Al on Zr's site in ZrOTe (P4/nmm) was studied in r²SCAN+rVV10 with HSE06 band edges, where its transition level above valence band (+1/-1) equals 0.29 eV and its transition level below conduction band (+1/-1) equals 1.00 eV.

A substitutional Mg impurity at the Sc site neighboring an interstitial H atom in cubic Sc2O3 was studied in HSE06, where its binding energy (positive if they attract) (Fermi level at mid-gap) equals 0.55 eV, its binding energy (positive if they attract) (Fermi level at the conduction band's bottom) equals -0.20 eV and its binding energy (positive if they attract) (between neutral defects) equals 5.24 eV.

Within r²SCAN with HSE06 band edges, a missing Cd atom in Cd3O2S (Cc) (4a site at x = 0.06, y = 0.23, z = 0.51, growth conditions giving the lowest defect formation energy) (remark: further charges may be stable) is found to have a formation energy with Fermi level at valence band top (charge +4) of -1.78 eV, a formation energy with Fermi level at valence band top (charge +3) of -0.84 eV, a formation energy with Fermi level at valence band top (charge +2) of 0.18 eV, a formation energy with Fermi level at valence band top (charge +1) of 1.27 eV and a formation energy with Fermi level at valence band top (charge 0) of 2.40 eV.

Within HSE06, a substitutional Mg impurity at the Al site neighboring a substitutional O impurity at the N site in 2H-AlN (remark: shallow levels aren't counted) is found to have a highest stable charge of 1 e and a lowest stable charge of 0 e.

Within HSE06, the (011) surface of rossite CaV2O6·4H2O (H-terminated, with H (out of OH), OH2 (out of O2H2), O (out of O2H2), H, O (out of OH), OH and Ca beneath, from the bulk band edges) is found to have an ionization energy of 6.81 eV.

Within r²SCAN+rVV10, Pb2HCl5 (Cmcm) is found to have a volume of 32.0 Å³/atom.

Within r²SCAN+rVV10, the (001) surface of Sr2SiTe2S2 (P21/m) (ending in Sr over Te and 2 S) is found to have a tensile surface stress averaged over directions of 0.2 N/m.

NiAu2Bi4 (R-3m) was studied in r²SCAN+rVV10, where its states at Fermi level with spin-orbit coupling equals 0.48 per eV per atom.

A native O interstitial in Bi3TaO7 (P-1) was studied in HSE06 (remark: further charges may be stable), where its transition level above valence band (0/-2) equals 0.92 eV and its transition level below conduction band (0/-2) equals 2.80 eV.

The (001) surface of CaGa (Cmcm) (CaGa-terminated, with CaGa beneath) was studied in r2SCAN, where its surface energy equals 1.05 J/m2.

Within r²SCAN+rVV10, a neutral missing Te atom in GeAsTe3 (P-31m) (Te-rich chemical potentials) is found to have a defect formation energy of 0.75 eV.

A neutral missing Sb atom in Ga8SbAs7 (F-43m) (Sb-rich chemical potentials) was studied in r2SCAN, where its defect formation energy equals 2.99 eV.

BaS2F10 (C2/c) was studied in HSE06, where its calculated layer band gap equals 6.56 eV.

Within HSE06, the (011) surface of KLi2BO3 (Pnma) (K-terminated, with Li and O beneath, from the bulk band edges) is found to have an electron affinity of -2.34 eV.

A self-trapped hole in Rb2NaAl6F21 (C2) was studied in r2SCAN (remark: By its imaginary polar vibration the perfect crystal would distort at 0 K, and these numbers are for the undistorted form), where its trapping energy equals 1.97 eV, its level above valence band equals 4.72 eV, its distortion energy equals 2.75 eV and its hopping barrier equals 0.89 eV.

Within r²SCAN+rVV10 with HSE06 band edges, a substitutional N impurity at the Sn site in antiperovskite Sr3SnO (Pm-3m) is found to have a unpaired electrons (charge +1) of 0.00 and a unpaired electrons (charge 0) of 1.

Within r²SCAN with HSE06 band edges, Ga on Sn's site in pyrite-type SnO2 (Pa-3) (in the growth that favours it most) is found to have a formation energy with Fermi level at valence band top (charge +2) of 0.61 eV, a formation energy with Fermi level at valence band top (charge +1) of 1.49 eV, a formation energy with Fermi level at valence band top (charge 0) of 2.43 eV and a formation energy with Fermi level at valence band top (charge -1) of 3.42 eV.

A substitutional Mg impurity at the Sc site in Sr3ScP3 (P21/c) (at the allowed chemical potentials that minimize its formation energy) was studied in r²SCAN+rVV10 with HSE06 band edges, where its formation energy with Fermi level at valence band top (charge +3) equals 0.22 eV, its formation energy with Fermi level at valence band top (charge +2) equals 1.06 eV, its formation energy with Fermi level at valence band top (charge +1) equals 1.08 eV, its formation energy with Fermi level at valence band top (charge 0) equals 1.13 eV and its formation energy with Fermi level at valence band top (charge -1) equals 1.71 eV.

The (102) surface of MgZn3S4 (I-42m) (MgZn3S4-terminated, with MgZn3S4 beneath) was studied in r2SCAN, where its outer atoms move out from slab middle (S) equals 0.12 Å, its outer atoms move out from slab middle (Mg) equals -0.33 Å and its outer atoms move out from slab middle (Zn) equals -0.44 Å.

B vacancy in KB21H18 (C2) (site 4c at 0.24 0.19 0.37) was studied in r²SCAN with HSE06 band edges, where its transition level above valence band (+1/0) equals 1.01 eV, its transition level below conduction band (+1/0) equals 4.42 eV, its transition level above valence band (0/-1) equals 2.81 eV and its transition level below conduction band (0/-1) equals 2.62 eV.

The (0001) surface of Sc5Sn3 (P63/mcm) (ending in half a plane of Sc over Sc3Sn3) was studied in r2SCAN, where its outer atoms move out from slab middle (Sc) equals -0.13 Å.

A missing O atom in Ca5Ge3O11 (P-1) (Wyckoff position 2i (0.29, 0.99, 0.1), at the chemical potential limit that most favours the defect) was studied in r²SCAN with HSE06 band edges (remark: further charges may be stable), where its formation energy with Fermi level at valence band top (charge +2) equals -4.29 eV, its formation energy with Fermi level at valence band top (charge +1) equals -1.04 eV and its formation energy with Fermi level at valence band top (charge 0) equals 1.50 eV.

Within r²SCAN with HSE06 band edges, a substitutional N impurity at the O site in In2Ge2O7 (Fd-3m) (Wyckoff position 8a (0.12, 0.12, 0.12)) (remark: further charges may be stable) is found to have a transition level above valence band (0/-1) of 0.86 eV and a transition level below conduction band (0/-1) of 2.22 eV.

Within HSE06, an interstitial H atom in CsErZnSe3 (Cmcm) (remark: 4f levels left out) is found to have a transition level above valence band (+1/-1) of 1.79 eV and a transition level below conduction band (+1/-1) of 1.26 eV.